## C1 Si1 (P6₃mc), nitrogen replacing carbon at the silicon-core 30° Shockley partial basal dislocation, 4H polytype, Burgers vector 1/3⟨1-100⟩, line along ⟨11-20⟩, glide plane (0001), core structure: glide set, with its core atoms paired along the line, one defect per 12.3 Å of line
r2SCAN meta-GGA results
distance from N to its nearest atom (in the bulk, charge +1): 1.91 Å
Löwdin charge of N (in the bulk, charge +1): -0.87 e